Computed values

- InHf4C2P (P-6m2): r2SCAN colour CIELAB (L*) 74, colour CIELAB (a*) 0.00, colour CIELAB (b*) 5, colour CIELAB (C*) 5
- Ca6Ag2Al intermetallic (Fmmm): r2SCAN permittivity at 633 nm (ε1) -11, permittivity at 633 nm (ε2) 5.8
- La4Co2Rh (I-42d): r2SCAN nearest neighbours (La–Co) 2.69 Å, nearest neighbours (La–Rh) 2.83 Å
- RbLaPdO3 (C2/m): r2SCAN hole mass (along b) 1.3 m_e, hole mass (along c) 8.8 m_e
- ZrCuIn intermetallic (F-43m): r2SCAN mean Bader charge (Zr) 1.51 e, mean Bader charge (Cu) -1.14 e, mean Bader charge (In) -0.37 e
- C6H12N2O5 (C2/c): r2SCAN with spin–orbit coupling r2SCAN gap with the coupling 5.97 eV
- HfAgZn14 intermetallic (Amm2): r2SCAN unscreened plasma energy of free electrons 4.87 eV, least unscreened plasma energy over polarisations 4.45 eV, lowest plasmon 12.88 eV, plasmonic quality −ε1/ε2 at 633 nm 0.46, sunlight absorbed by an opaque piece 26 %, daylight through a 10 nm film 12 %
- TmH2Cl (R-3m): r2SCAN+rVV10 mean Bader charge (Tm) 1.96 e, mean Bader charge (H) -0.63 e, mean Bader charge (Cl) -0.70 e
- Sr2In3Al intermetallic (P3m1): r2SCAN mean Bader charge (Sr) 1.31 e, mean Bader charge (In) -0.79 e, mean Bader charge (Al) -0.25 e
- zinc(II) sulfide (ZnS) (P3m1): r2SCAN shifted to the HSE06 gap refractive index at long wavelengths 2.28, electronic permittivity 5.20, refractive index at 589 nm 2.37, birefringence at long wavelengths 0.009, birefringence at 589 nm 0.010, Abbe number 20; vs measured: ZnS (cubic, F-43m): refractive index = 2.35 (at 633 nm, bulk); ZnS (phase not stated): electronic permittivity = 5; ZnS (wurtzite, P63mc): size of the birefringence = 0.004 (single crystal, at 1400 nm)
- Y5SbS5 (C2/m): HSE06 theoretical band gap with spin-orbit coupling 0.00 eV
- SrMg2GeSi (I4mm): r2SCAN permittivity at 633 nm (ε1) 9.1, permittivity at 633 nm (ε2) 18
- In3Te2Se (I4/mmm): r2SCAN+rVV10 absorption of a small sphere in water (400 to 700 nm) 8.9 μm²/μm³, absorption of a small sphere in water (700 to 1350 nm) 18 μm²/μm³
- Na2MgHfS4 (sodium magnesium hafnium sulfide) (P2/m): HSE06 theoretical least direct gap 2.24 eV, theoretical band gap with spin-orbit coupling 2.21 eV, theoretical least direct gap with spin-orbit coupling 2.21 eV
- CsCuSe4 (cesium copper selenide) (P212121): HSE06 theoretical band gap 1.9 eV
- PdTiF6 (palladium titanium fluoride) (R-3): r2SCAN shear modulus 22.0 GPa, Young's modulus 48.8 GPa, Poisson ratio 0.11, density 4.12 g/cm³, hydrostatic bulk modulus 18.0 GPa, universal anisotropy index 5.4